{"compound": "β-ZrF4(-111)", "system": "ligand transfer F* + HCOOH → HCOO* + HF, which hands HCOO to a top Zr atom (originally bonded to 6 F), 1.80 nm² cell", "method": "rev-vdW-DF2//r2SCAN+rVV10", "remark": "not checked against measurements", "adsorption energy before reaction (negative if bound) [eV]": -1.03, "reaction energy (from the separated reactants to the adsorbed products, before desorption) [eV]": 0.39, "reaction energy (from the separated reactants to the separated products, in the surface's lowest form found) [eV]": 0.20}
{"compound": "hydroxylated bixbyite In2O3(111) (3.4 bridging OH nm⁻²)", "system": "reaction O-In(NMe2)2* + H2O → O-In(NMe2)(OH)* + HNMe2 (co-reactant's ligand exchange; following O-H* + In(NMe2)3 → O-In(NMe2)2* + HNMe2; the grafted In is bonded to two O of the surface), lateral cell area of 1.78 nm²", "method": "ωB97M-V//r2SCAN+rVV10", "remark": "not checked against measurements", "adsorption energy before reaction (negative if bound) [eV]": -1.28, "reaction energy (from the separated reactants to the separated products) [eV]": -0.13, "reaction energy (from the separated reactants to the separated products, at the best site found) [eV]": -0.19, "reaction energy (from the separated reactants to the adsorbed products, before desorption) [eV]": -0.92, "desorption energy of the gaseous product [eV]": 0.79}
{"compound": "5-coordinate surface site on α-AlF3(01-12)", "system": "ligand transfer F* + NbCl5 → Cl* + NbFCl4, which hands Cl to a top Al atom (originally bonded to 5 F), A = 1.92 nm² per surface cell", "method": "r2SCAN+rVV10", "remark": "not checked against measurements", "adsorption energy before reaction (negative if bound) [eV]": -1.75}
{"compound": "Si(100)-(2×1):H (one H per dimer atom)", "system": "reaction Si-H* + GaEt3 → Si-Et* + GaHEt2 (ligand's swap with surface hydrogen), lateral cell size 1.18 nm²", "method": "rev-vdW-DF2//r2SCAN+rVV10", "remark": "not checked against measurements", "adsorption energy before reaction (negative if bound) [eV]": -0.64, "reaction energy (from the separated reactants to the separated products) [eV]": -0.25, "reaction energy (from the separated reactants to the separated products, at the best site found) [eV]": -0.29, "reaction energy (from the separated reactants to the adsorbed products, before desorption) [eV]": -0.65, "desorption energy of the gaseous product [eV]": 0.40}
{"compound": "hydroxylated β-Ga2O3(010), with 5.8 terminal OH and 5.8 bridging OH per nm²", "system": "reaction O-H* + SiCl4 → O-SiCl3* + HCl (first ligand exchange), 1.37 nm² cell", "method": "rev-vdW-DF2//r2SCAN+rVV10", "remark": "not checked against measurements; includes a rearrangement of the surface; other bonds change too", "adsorption energy before reaction (negative if bound) [eV]": -0.94}
{"compound": "clean GaAs(001)-(2×4)β2", "system": "reaction CBr4(g) → CBr3* + Br* (dissociative adsorption) at the two atoms of one dimer (bare As and bare As), dimer of the uppermost layer, lateral cell area of 2.55 nm²", "method": "HSE06-D3(BJ)//r2SCAN+rVV10", "remark": "not checked against measurements; the adsorbed state is at another site", "adsorption energy before reaction (negative if bound) [eV]": -0.94}
{"compound": "fluorine-terminated m-HfO2(-111) with a F surface density of 18.3 nm⁻²", "system": "ligand transfer F* + TiCl4 → Cl* + TiFCl3, which hands Cl to a top Hf atom (originally bonded to 5 F and 3 O; already with 2 Cl in place of as many F; already 2.8 Å from its original site), A = 1.31 nm² per surface cell", "method": "RPBE//r2SCAN+rVV10", "remark": "not checked against measurements; a ligand has nearly transferred in the adsorbed state; the starting surface has a lower form; the surface is metastable, as it has a lower form", "adsorption energy before reaction (negative if bound) [eV]": 0.97}
{"compound": "Si0.5Ge0.5(100)-(2×1) with one Cl per dimer atom", "system": "etch step (*Ge)2(*SiCl)GeCl + Cl(g) → Ge-Cl-Si, with the radical bridging the two atoms whose bond has parted (Cl• breaking the Ge-Si dimer bond, from the Ge side), site Ge initially bonded to Cl (2.16 Å), Ge (2.44 Å), Ge (2.45 Å) and Si (2.47 Å), 1.22 nm² cell", "method": "r2SCAN+rVV10", "remark": "not checked against measurements; one random arrangement of the alloy; without the halogen atom's spin-orbit coupling", "adsorption energy before reaction (negative if bound) [eV]": -0.26}
{"compound": "otherwise bare AlAs(110)", "system": "reaction AsH2C(CH3)3(g) + CH3* → AsHC(CH3)3* + CH4(g) (exchange with a surface group; the molecule's H atom bonds to the surface group's C atom, and the rest of the molecule stays on the surface) at a surface Al atom, H on an adjacent As, 1.36 nm² surface cell", "method": "RPBE//r2SCAN+rVV10", "remark": "not checked against measurements", "adsorption energy before reaction (negative if bound) [eV]": -0.28, "reaction energy (from the separated reactants to the separated products) [eV]": -0.36, "reaction energy (from the separated reactants to the separated products, at the best site found) [eV]": -0.35, "reaction energy (from the separated reactants to the adsorbed products, before desorption) [eV]": -0.12, "desorption energy of the gaseous product [eV]": -0.25}
{"compound": "Ge(111) with a single hydrogen atom chemisorbed on each first-layer germanium atom", "system": "etch step Cl2(g) → Cl (on a further Ge) + Cl (on a further Ge), with the surface's Ge-Ge and Ge-Ge parted, and Ge-H formed (the first reaction of Cl2 near the Ge-Ge back bond of (*Ge)2GeCl2; once the site has reacted with 1 HCl), 1.25 nm² slab model", "method": "HSE06-D3(BJ)//r2SCAN+rVV10", "remark": "not checked against measurements", "adsorption energy before reaction (negative if bound) [eV]": -0.28, "reaction energy (from the separated reactants to the product) [eV]": -0.84}
{"compound": "amorphous SiO2 surface with 4.1 fluorine atoms per square nanometer", "system": "etch step (*O)2SiF2 + ClF3(g) → (*O)SiF3 + *OClF2 (ClF3 breaking the Si-O back bond; once the site has reacted with 1 HF), site: Si, initial bonds: F 1.56 Å, F 1.57 Å, O 1.60 Å, O 1.60 Å, bond broken: 1.60 Å, cell area: 1.45 nm²", "method": "HSE06-D3(BJ)//r2SCAN+rVV10 with a CCSD(T) cluster correction", "remark": "not checked against measurements; one patch of a glass that a learned potential made; one site of one small amorphous model; the surface is metastable, as it has a lower form", "adsorption energy before reaction (negative if bound) [eV]": -0.30, "reaction energy (from the separated reactants to the product) [eV]": -0.34}
{"compound": "bare (10-10) face of AlN", "system": "reaction AsH3(g) → AsH2* + H* (dissociative adsorption; AsH2 goes to the Al atom and H to the N atom) at two top atoms that face each other across a trough (bare Al and bare N), lateral cell size 1.23 nm²", "method": "r2SCAN+rVV10", "remark": "not checked against measurements", "adsorption energy before reaction (negative if bound) [eV]": -0.97, "reaction energy (from the separated reactants to the product) [eV]": -1.98}
{"compound": "diamond(100)-(2×1) with each dimer atom capped by one H", "system": "etch step (*C)2(*CH)CH + H2O(g) → (*C)2CH(OH) + *CH2 (H2O breaking the C-C dimer bond), 1.01 nm² slab model", "method": "HSE06-D3(BJ)//r2SCAN+rVV10 with a CCSD(T) cluster correction", "remark": "not checked against measurements", "adsorption energy before reaction (negative if bound) [eV]": -0.11, "reaction energy (from the separated reactants to the product) [eV]": 1.73}
{"compound": "GaN(0001), 3/4 OH- and 1/4 H2O-terminated at the surface Ga atoms", "system": "reaction O-H* + Ti(NMe2)4 → O-Ti(NMe2)3* + HNMe2 (first ligand exchange), lateral cell area of 1.05 nm²", "method": "RPBE//r2SCAN+rVV10", "remark": "not checked against measurements; the polar slab has an unscreened field", "adsorption energy before reaction (negative if bound) [eV]": 0.69}
{"compound": "clean MgO(100)", "system": "ligand transfer O* + BF3 → O-BF2* + F*, which hands F to a top Mg atom (originally bonded to 5 O), A = 1.41 nm² per surface cell", "method": "RPBE//r2SCAN+rVV10", "remark": "not checked against measurements", "adsorption energy before reaction (negative if bound) [eV]": -1.24, "reaction energy (from the separated reactants to the product) [eV]": 0.42}
{"compound": "InN(10-10) clean surface", "system": "reaction Ga(C2H5)3(g) → Ga(C2H5)2* + C2H5* (dissociative adsorption; Ga(C2H5)2 goes to the N atom and C2H5 to the In atom) at two top atoms that face each other across a trough (bare In and bare N), lateral cell area of 1.61 nm²", "method": "HSE06-D3(BJ)//r2SCAN+rVV10", "remark": "not checked against measurements", "adsorption energy before reaction (negative if bound) [eV]": -2.38, "reaction energy (from the separated reactants to the product) [eV]": -2.62}
{"compound": "hydroxylated anatase TiO2(001) with 4.7 terminal OH/nm²", "system": "reaction O-Ti(NMe2)3* + O3 → O-Ti(NMe2)2(NMeCH2-OOOH)* (oxidant's insertion; following O-H* + Ti(NMe2)4 → O-Ti(NMe2)3* + HNMe2; the grafted Ti is bonded to one O of the surface), lateral cell area of 1.28 nm²", "method": "RPBE//r2SCAN+rVV10", "remark": "not checked against measurements; an electron probably moves on adsorption; the starting surface has a lower form; the surface has already gained unpaired spins", "adsorption energy before reaction (negative if bound) [eV]": 0.48}
{"compound": "hydroxylated m-ZrO2(-111) (4.5 bridging OH nm⁻²)", "system": "reaction O-H* + AlMe2(OiPr) → O-AlMe(OiPr)* + CH4 (first ligand exchange), lateral cell size 1.33 nm²", "method": "RPBE//r2SCAN+rVV10", "remark": "not checked against measurements; includes a rearrangement of the surface", "adsorption energy before reaction (negative if bound) [eV]": -0.97}
{"compound": "hydroxylated wurtzite ZnO(0001) surface with a bridging OH density of 5.6 nm⁻²", "system": "reaction O-In(acac)2* + H2O → O-In(OH)(acac)* + Hacac (co-reactant's ligand exchange; following O-H* + In(acac)3 → O-In(acac)2* + Hacac; the grafted In is bonded to one O and one OH of the surface), lateral cell area of 1.08 nm²", "method": "r2SCAN+rVV10", "remark": "not checked against measurements; the polar slab has an unscreened field", "adsorption energy before reaction (negative if bound) [eV]": -1.14, "reaction energy (from the separated reactants to the separated products) [eV]": 0.85, "reaction energy (from the separated reactants to the separated products, at the best site found) [eV]": 0.72, "reaction energy (from the separated reactants to the adsorbed products, before desorption) [eV]": -0.24, "desorption energy of the gaseous product [eV]": 1.09}
{"compound": "hydroxylated α-Al2O3(0001), with 15.3 bridging OH per nm²", "system": "reaction O-H* + In(NMe2)3 → O-In(NMe2)2* + HNMe2 (first ligand exchange), 1.37 nm² cell", "method": "RPBE//r2SCAN+rVV10", "remark": "not checked against measurements", "adsorption energy before reaction (negative if bound) [eV]": -0.17, "reaction energy (from the separated reactants to the separated products) [eV]": -0.46, "reaction energy (from the separated reactants to the separated products, at the best site found) [eV]": -0.60, "reaction energy (from the separated reactants to the adsorbed products, before desorption) [eV]": -0.24, "desorption energy of the gaseous product [eV]": -0.23}
{"compound": "β-Si3N4 (0001) surface with NH2 and NH densities of 6.0 and 6.0 nm⁻², respectively", "system": "reaction N-H* + Sb(NMe2)3 → N-Sb(NMe2)2* + HNMe2 (first ligand exchange), lateral cell area of 1.50 nm²", "method": "HSE06-D3(BJ)//r2SCAN+rVV10", "remark": "not checked against measurements", "adsorption energy before reaction (negative if bound) [eV]": -0.81, "reaction energy (from the separated reactants to the separated products) [eV]": -0.70, "reaction energy (from the separated reactants to the separated products, at the best site found) [eV]": -0.75, "reaction energy (from the separated reactants to the adsorbed products, before desorption) [eV]": -0.23}
{"compound": "hydroxylated hexagonal La2O3(0001) surface with 10.0 OH/nm²", "system": "reaction O-ZrCl3* + H2O → O-ZrCl2(OH)* + HCl (co-reactant's ligand exchange; following O-H* + ZrCl4 → O-ZrCl3* + HCl; the grafted Zr is bonded to one O and two OH of the surface), lateral cell area of 1.20 nm²", "method": "r2SCAN+rVV10", "remark": "not checked against measurements", "adsorption energy before reaction (negative if bound) [eV]": -0.97, "reaction energy (from the separated reactants to the separated products) [eV]": 0.62, "reaction energy (from the separated reactants to the adsorbed products, before desorption) [eV]": 0.00, "desorption energy of the gaseous product [eV]": 0.62}